Formula  Space group  System  Functional  Remark  Result
amorphous In-Ga-Zn-O (In:Ga:Zn = 1:4:1)  -  Zn atom (bonded to 4 O and 1 H; to 4 O without the defect; 1.78 Å from the defect) at an O vacancy holding one H (charge -1; as H on metal; the missing O was bonded to 3 Ga and 1 Zn; nearest metals Ga at 1.5 Å, Ga at 1.8 Å, Zn at 2.2 Å, Ga at 2.4 Å and Zn at 3.4 Å)  r2SCAN meta-GGA  not checked against measurements; a learned potential made the glass; it may ionize in a larger cell; metals trap two of the electrons, and in HSE06 such forms are almost never as stable as charge +1; without the cell's charged background, about 0.2 eV higher per unit of positive charge; with the core hole its sign may differ  Zn 1s XPS binding energy shift (initial-state approximation) referenced to the mean of all Zn sites in the defect-free film 0.11 eV; initial-state Zn 1s core-level binding energy shift relative to the same atom in the defect-free structure -0.14 eV
gaseous Co(acac)(C4H6)⁺  -  quartet, cation of: (acetylacetonato)(butadiene)cobalt  ωB97X-D3(BJ)  a ground state's spin is unsure  ZPE 5.486 eV
amorphous In-Ga-Zn-O (In:Ga:Zn = 4:1:1)  -  O atom (bonded to 3 In and 1 Ga; 2.57 Å from the defect) at interstitial H (charge -1; as H on metal; nearest metals Ga at 1.6 Å, In at 2.8 Å, In at 3.1 Å, In at 3.3 Å and Ga at 3.3 Å)  r2SCAN meta-GGA  such values missed their lab check; a learned potential made the glass; usually not the lowest form at this charge  nuclear quadrupole coupling constant C_Q of ¹⁷O -2.43 MHz; electric field gradient asymmetry parameter 0.31
ZrO2(-111) (monoclinic, clean surface)  -  ordered monolayer of the phosphonic acid C7H9O3P (R-PO(OH)2 → RPO3H* + H*, R = benzyl, H* on a surface anion), 4.51 × 10¹⁴ molecules/cm², 2 per cell  rev-vdW-DF2  this kind of calculation missed its lab check; a proton has passed between the heads, so the equation gives their average form  d_SAM (top uncoated-surface atom to top adsorbate atom, excl. H) 7.4 Å
amorphous InGaO_x (In/Ga = 2/1)  -  In atom (bonded to 6 O; 2.76 Å from the defect) at interstitial H (charge -1; as a hydroxyl; nearest metals In at 2.1 Å, In at 2.4 Å, In at 2.4 Å, In at 2.7 Å and In at 2.8 Å)  HSE06 on r2SCAN geometries  such values missed their lab check, which had only other elements; a learned potential made the glass; the structure isn't a minimum in HSE06; it may ionize in a larger cell; metals trap two of the electrons, and in HSE06 such forms are almost never as stable as charge +1  quadrupole coupling constant C_Q of ¹¹⁵In 138 MHz
an extra He atom in amorphous Ti37Al27C36  -  in one cell, at the highest saddle of the easiest endless path, with nearby atoms Al 2.14, Al 2.15, Al 2.20, C 2.24, C 2.35, Ti 2.51, Ti 2.53, Ti 2.95, Ti 3.17, Ti 3.20 Å away  r2SCAN meta-GGA  a learned potential made the glass  imaginary frequency of He with host atoms frozen, lowest of three modes 140 1/cm; frozen-host He vibrational frequency ν_2 (second of three in ascending order) 552 1/cm; highest of the three local vibrational mode (LVM) frequencies of He in the frozen host 610 1/cm
*N(CH3)2 → *CH3NCH2 + *H over Pt(111)  -  -  harmonic transition-state theory on rev-vdW-DF2  this method missed its lab check on barriers  log10(k_1/s⁻¹), forward step, T = 200 °C 10.4; log10(k_1/s⁻¹), forward step, T = 300 °C 10.9; log10(k_1/s⁻¹), forward step, T = 400 °C 11.3; base-10 logarithm of the per-site reverse rate constant in s⁻¹ at 300 °C and unit coverages 6.0
the reaction Co(EtCp)2(g) + 28 N2O(g) → Co(s) + 14 CO2(g) + 9 H2(g) + 28 N2(g)  -  -  ωB97M-V with measured sublimation enthalpies  this method missed its lab check  ΔH_rxn(298 K) -83.78 eV
glassy In2O3  -  one H2 molecule, most stable site in a single supercell, center 2.06 Å from the nearest unperturbed host atom, shortest guest–host distance d(H–O) = 1.80 Å  r2SCAN+rVV10  not checked against measurements; a learned potential made the glass; for the intact gas, which may also react with the glass  binding energy of the dissolved species in the host (free gas as zero, negative if bound) -0.02 eV; zero-point vibrational energy (ZPVE) correction to the solution energy 0.13 eV
ZnSe (zinc selenide)  -  Se-site vacancy (V_Se), spin-polarized, total moment 0 μB at charge state +2 and 1 μB at charge state +1  r2SCAN + one-dimensional multiphonon theory with HSE06 coupling  one charge is never the lowest (negative U); one vibration describes it poorly; such values missed their lab check badly, and real capture can be far faster  σ_p (direct multiphonon, 300 K, q = +1) 1e-18 cm²
Fe segregant at the O-terminated Mo(110)/SiO2(0001) coincidence interface (SiO2 as α-quartz)  -  most favorable segregation site, 1 solute per 1.19 nm², supercell with 17:6 surface cells, rotation angle 4.7°, in-plane strains in SiO2 of -0.9% and -4.3%  r2SCAN meta-GGA  an idealized interface, with no sites tried inside the SiO2; the partner has distorted  r_min(Fe–O) measured from the solute 2.02 Å; r_min(Fe–Mo) measured from the solute 2.54 Å; Bader charge on the Fe solute atom 0.23 e; Hirshfeld magnetic moment of the iron solute 2.83 μB; Fe solute Voronoi volume 14.6 Å³
Cr-doped polar orthorhombic Hf0.5Zr0.5O2 (Pca2₁) with Cr on 12.5% of cation sites and charge-compensating vacancies on 3.12% of O sites  -  all stresses relaxed to zero, one SQS model Hf14Zr14Cr4O62, homogeneous (not domain-wall) switching with polar and spacer layers swapped  r2SCAN+rVV10  -  average volume per cation in the transition-state structure 33.06 Å³; calculated band gap E_g (at the transition state) 2.00 eV
cubic NaCl (sodium chloride)  Fm-3m  under (110)[1-10] shear, all other stress components relaxed  DFT (PBEsol)  the same calculation in r2SCAN missed its lab check; in r2SCAN an instability sets in before the peak  ideal shear strength (first maximum of the true stress) 2.68 GPa
reaction Cu(C2H5)* → Cu* + C2H5* on Al/Cu-terminated η2-CuAl(001) (axes b < c < a)  -  -  r2SCAN+rVV10//rev-vdW-DF2  this method puts whole depositions too far uphill  energy of reaction with all species adsorbed separately 0.29 eV
orthorhombic Si2N2O (disilicon dinitride oxide)  Cmc2_1  B-N pair (B_Si–N_O), charge +2, C1 symmetry, atom: the defect's N, with 1 N and 1 B as neighbours  r2SCAN meta-GGA  the ground state's spin is unsure  largest principal self-force constant with all other atoms frozen 55.1 eV/Å²; intermediate principal value of the onsite force-constant tensor Φ_ii (all other atoms clamped) 23.3 eV/Å²; smallest eigenvalue of the on-site force-constant matrix with all other atoms held fixed 10.9 eV/Å²
reactant complex of the gas-phase oxidative addition CuCp + CH3CH2I → Cu(C2H5)CpI  -  S = 0  r2SCAN-D4//ωB97X-D3(BJ)  not checked against measurements  ΔH(298 K) relative to separated reactants -136.6 kJ/mol
HfZrO4 (HZO)  Pc  Al-Ta pair (Al_Zr–Ta_Hf), polar orthorhombic phase, Hf and Zr in alternate (001) planes, charge +1, spin 1/2, about C1 symmetry, nucleus: Ta with 7 O at 1.93 to 2.22 Å, part of the defect, 3.25 Å from the atom with the most spin  PBEsol on HSE06 geometries  a lower, rearranged state exists  atomic spin population (Voronoi partitioning) -0.002 electrons
cubic CdTe (cadmium telluride)  F-43m  stretched equally in all directions within (100), thickness unconstrained  r2SCAN meta-GGA  past the first instability in r2SCAN  stiffness of the softest long-wavelength acoustic mode at 20% biaxial strain 4.2 GPa; stiffness of the softest long-wavelength acoustic mode at 22% biaxial strain 2.9 GPa; stiffness of the softest long-wavelength acoustic mode at 24% biaxial strain 1.5 GPa
bare Ge(100) p(2×2) surface with tilted dimers  -  Si atom (bonded to H and 3 C) of intact adsorbed SiHMe3, at a coverage of 0.78/nm²  r2SCAN on r2SCAN+rVV10 geometries  -  ground-state Bader charge of Si 2.73 e; final-state partial charge on Si from Bader analysis, including the charge of the core hole 1.66 e; increase in the adsorbate's Bader electron population with the core hole (an overestimate of the charge transfer) 0.27
(001) superlattice composed of the perovskites SrTiO3 and SrZrO3  -  period of 2 and 2 cation planes, no applied stress, Pmc21, pseudocubic lattice vectors with a ≤ b  DFT-LDA  the same calculation in r2SCAN+rVV10 missed its lab check; the cell is polar, so this may be a frozen ferroelectric's response; omits the quantum motion that keeps real SrTiO3 non-polar  frequency of the a-polarised soft phonon 154 1/cm; soft-mode frequency ω_s in the b direction 154 1/cm; ω_soft (E ∥ c) 100 1/cm; soft-mode fraction of the ionic dielectric constant along a 0.12; soft-mode fraction of the ionic dielectric constant along b 0.12; soft-mode fraction of the ionic dielectric constant along c 0.13
NH2 adsorbed on Cu(100), with half a layer of Cl in fourfold hollows (c(2×2))  -  coverage 0.99 per nm², intact  RPBE  a bond of the surface opens  shortest N-Cu bond length between adsorbate and surface 1.95 Å
amorphous In-Ga oxide (In:Ga = 1:2)  -  O atom (of a hydroxyl; neighbours Ga at 1.86 Å (which has 5 O), In at 2.28 Å (5 O); H at 0.973 Å; 0.97 Å from the defect) at interstitial H (charge +1; as a hydroxyl; nearest metals Ga at 2.5 Å, In at 2.9 Å, In at 2.9 Å, Ga at 3.0 Å and Ga at 3.2 Å)  LAK on r2SCAN geometries  such values missed their lab check; a learned potential made the glass; the structure isn't a minimum in HSE06  nuclear quadrupole coupling constant C_Q of ¹⁷O 7.33 MHz; electric field gradient asymmetry parameter 0.84
4H-SiC (P63mc) with Cd on 6.25% of the Si sites (3.0×10²¹ cm⁻³)  -  periodic array of neutral dopants, site beside 4 C (hexagonal), at the undoped r2SCAN lattice, site symmetry 3m, no spin-orbit coupling  r2SCAN meta-GGA  not checked against measurements; another form is close in energy, and other methods may prefer it; the conduction band edge is ill-defined  shift on doping of the fourth-lowest level into which the conduction band edge splits (minority spin) 0.780 eV; spectral weight of the fourth-lowest level into which the conduction band edge splits (minority spin) 9 %
zinc-blende SiGe  -  Sn-vacancy pair (Sn_Ge–V_Si), an ordered alloy, charge -1, spin 1/2, about Cs symmetry, nucleus: Si with 4 Ge at 2.39 to 2.41 Å, 2.41 Å from the atom with the most spin, mean of 2 alike  HSE06 hybrid DFT  sensitive to the k-mesh  atomic spin population (Voronoi partitioning) 0.036 electrons; PAW-sphere s spin population of the atom 0.001 electrons; p-orbital spin population in the atom's PAW sphere 0.012 electrons; d-orbital spin population in the atom's PAW sphere 0.002 electrons